{"formula": "ScAlB2N4", "sg": "Pm", "xc": "GGA-PBEsol", "remark": "doubtful: the cell and its end members may not have kept one structure", "energy of mixing from ScAl3N4 and ScB3N4 in the Pm structure [meV/atom]": 105.7}
{"formula": "ScAl2BN4", "sg": "Pm", "xc": "GGA-PBEsol", "remark": "doubtful: the cell and its end members may not have kept one structure", "energy of mixing from ScAl3N4 and ScB3N4 in the Pm structure [meV/atom]": 154.1}